DFT results

NaTlNpS3 (space group P21/m) / r2SCAN+rVV10 / separation of the two highest valence bands in the VBM spin channel 0.00 eV
BaCa4Co2N4 (space group P4/ncc) / r²SCAN / separation of the two highest valence bands in the VBM spin channel 0.00 eV
C10H10Cl10Cu3N2 (space group P-1) / r2SCAN+rVV10 / separation of the two highest valence bands in the VBM spin channel 0.09 eV / energy separation between the spin-up and spin-down valence-band maxima 0.02 eV
CdMnPoO6 (space group P-31c) / r²SCAN / separation of the two highest valence bands in the VBM spin channel 0.06 eV
FeGeOS (space group P2_12_12_1) / r²SCAN / separation of the two highest valence bands in the VBM spin channel 0.10 eV
Bi2Pd3O8 (space group C2/m) / r²SCAN / separation of the two highest valence bands in the VBM spin channel 0.37 eV
Ba3Ir2NbO9 (space group P6_3/mmc) / r²SCAN / separation of the two highest valence bands in the VBM spin channel 0.00 eV
Rb2TlPuCl6 (space group P2_1/c) / r2SCAN+rVV10 / separation of the two highest valence bands in the VBM spin channel 0.00 eV / energy separation between the spin-up and spin-down valence-band maxima 1.76 eV
La2RhRuO8 (space group P-1) / r²SCAN / separation of the two highest valence bands in the VBM spin channel 0.01 eV
CsGdTe4 (space group P4/nbm) / r2SCAN+rVV10 / separation of the two highest valence bands in the VBM spin channel 0.63 eV
TlMn(SO4)2 (space group P-1) / r2SCAN+U / separation of the two highest valence bands in the VBM spin channel 0.14 eV
Cu2CoF6 (space group C2/m) / r2SCAN+U / separation of the two highest valence bands in the VBM spin channel 0.00 eV